First-principles data

Task: estimate the r²SCAN result for cleavage along a (111) plane doped with Cd at Al sites in Al in Fm3̄m (Γ_Cd = 3.63 nm⁻² (1 per 4 primitive 2D cells), cell charge q = 0, cleaved between atomic planes spaced by 2.30 Å).
Answer: unrelaxed cleavage energy at full separation 1.593 J/m²